Calculated properties

| formula | space group | case | measured | method | work function [eV] |
|---|---|---|---|---|---|
| (111)-oriented InNi4Y surface | F-43m | half a layer of In termination above Ni | - | DFT (r2SCAN) | 3.98 |
| (110)-oriented BiTi3 surface | Pm-3n | Ti termination above Ti and Ti | - | DFT (r2SCAN) | 3.43 |
| GaV4S8 | F-43m | (110) surface, ending in S over S and V | - | DFT (r2SCAN) | 5.31 |
| Fe5Ir | Cmmm | (110) surface, ending in Fe over Fe and Ir | - | DFT (r2SCAN) | 4.01 |
| Ca4Rh3H12 | Im-3m | (211) surface, ending in H over H (out of 4 H) and Ca2RhH2 | - | DFT (r2SCAN) | 2.78 |
| Sr5BiNi2O10 | I4/mmm | (001) surface, ending in SrBiO2 over O | - | DFT (r2SCAN) | 3.14 |
| (001)-oriented V3SiC surface | Cmcm | V termination above C | - | DFT (r2SCAN) | 4.11 |
| (10-11)-oriented Ti4GeC3 MAX phase surface | - | Ge termination above Ti, Ti, C, TiC, Ge, C, Ti, Ti, Ti (out of TiC), Ti, C, C, C and TiC | - | DFT (r2SCAN) | 4.01 |
| (111)-oriented B2 cobalt monosilicide surface | - | half a layer of Co termination above Si | CoSi (P213): work function 4.87 eV (polycrystal) | DFT (r2SCAN) | 4.59 |
| (100)-oriented RuTbB2 surface | Pnma | Ru termination above 2 B | - | DFT (r2SCAN) | 4.04 |
| (110)-oriented AgCu4Ho surface | F-43m | 2 Cu termination above HoCu2Ag | - | DFT (r2SCAN) | 4.30 |
| (010)-oriented SnBa2Te5 surface | Pnma | Te termination above Te | - | r2SCAN+rVV10 | 5.79 |